DFT results

compound & system & method & remark & result \\
\hline
densified amorphous SiO2 & one H2 molecule, at one cell's bottleneck, in a ring of 6 Si and 6 O atoms, centred 1.82 Å from the nearest atom of the undisturbed glass, closest contact H to O 2.25 Å, at the transition state & r2SCAN+rVV10 & the glass is a bond-switching model & sum of the net Bader charges of the molecule's atoms 0.01 e; intramolecular bond distance 0.736 Å; maximum displacement magnitude among the glass matrix atoms 0.51 Å; glass-network distortion energy ΔE$_{dist}$ 0.22 eV \\
amorphous phase of Si$_4$O$_5$N$_2$ & one triplet O2 molecule, at one cell's lowest site, centred 2.77 Å from the nearest atom of the undisturbed glass, closest contact O to O 2.81 Å, at rest & r2SCAN+rVV10 & a learned potential made the glass; the search can miss sites where the gas takes an electron or reacts & sum of the net Bader charges of the molecule's atoms -0.03 e; ratio of the molecule's spin magnetic moment to its gas-phase value 0.99; intramolecular bond distance 1.225 Å; maximum displacement magnitude among the glass matrix atoms 0.07 Å; glass-network distortion energy ΔE$_{dist}$ 0.02 eV \\
OSG (SiCOH) with a Si-CH$_2$-Si to Si-O-Si ratio of 1:3 (Si$_{32}$C$_{16}$O$_{48}$H$_{32}$ cell) & one NH3 molecule, at one cell's lowest site, centred 2.08 Å from the nearest atom of the undisturbed glass, closest contact H to H 2.28 Å, at rest & r2SCAN+rVV10 & the glass is a bond-switching model & sum of the net Bader charges of the molecule's atoms 0.01 e; maximum bond length in the molecule 1.021 Å; maximum displacement magnitude among the glass matrix atoms 0.50 Å; glass-network distortion energy ΔE$_{dist}$ 0.04 eV \\
amorphous SiBCN with 8 at.% H (Si$_{28}$B$_{24}$N$_{54}$C$_8$H$_{10}$ model) & one H2 molecule, at one cell's bottleneck, in a ring of 4 Si, 5 B and 9 N atoms, centred 1.78 Å from the nearest atom of the undisturbed glass, closest contact H to H 1.84 Å, at the transition state & r2SCAN+rVV10 & the glass is a bond-switching model; for the intact gas, which may also react with the glass & sum of the net Bader charges of the molecule's atoms 0.00 e; intramolecular bond distance 0.745 Å; maximum displacement magnitude among the glass matrix atoms 0.14 Å; glass-network distortion energy ΔE$_{dist}$ 0.02 eV \\
amorphous phase of HfO$_2$ & one H2 molecule, at one cell's lowest site, centred 2.1 Å from the nearest atom of the undisturbed glass, closest contact H to O 1.97 Å, at rest & r2SCAN+rVV10 & a learned potential made the glass; for the intact gas, which may also react with the glass & sum of the net Bader charges of the molecule's atoms -0.01 e; intramolecular bond distance 0.753 Å; maximum displacement magnitude among the glass matrix atoms 0.23 Å; glass-network distortion energy ΔE$_{dist}$ 0.15 eV \\
amorphous sp²-bonded BN & one H2 molecule, at one cell's bottleneck, in a ring of 7 B and 7 N atoms, centred 2 Å from the nearest atom of the undisturbed glass, closest contact H to N 1.93 Å, at the transition state & r2SCAN+rVV10 & the glass is a bond-switching model; for the intact gas, which may also react with the glass & sum of the net Bader charges of the molecule's atoms -0.05 e; intramolecular bond distance 0.735 Å; maximum displacement magnitude among the glass matrix atoms 0.24 Å; glass-network distortion energy ΔE$_{dist}$ 0.38 eV \\
amorphous phase of Ta$_3$N$_5$ & one H2O molecule, at one cell's lowest site, centred 2.43 Å from the nearest atom of the undisturbed glass, closest contact H to N 1.54 Å, at rest & r2SCAN+rVV10 & a learned potential made the glass; for the intact gas, which may also react with the glass & sum of the net Bader charges of the molecule's atoms -0.03 e; maximum bond length in the molecule 1.029 Å; maximum displacement magnitude among the glass matrix atoms 0.18 Å; glass-network distortion energy ΔE$_{dist}$ 0.39 eV \\
a-SiCN:H (21 at.% H, Si$_{46}$N$_{32}$C$_{26}$H$_{28}$) & one N2 molecule, at one cell's lowest site, centred 2.36 Å from the nearest atom of the undisturbed glass, closest contact N to H 2.20 Å, at rest & r2SCAN+rVV10 & the glass is a bond-switching model; for the intact gas, which may also react with the glass & sum of the net Bader charges of the molecule's atoms -0.03 e; intramolecular bond distance 1.112 Å; maximum displacement magnitude among the glass matrix atoms 0.07 Å; glass-network distortion energy ΔE$_{dist}$ 0.01 eV \\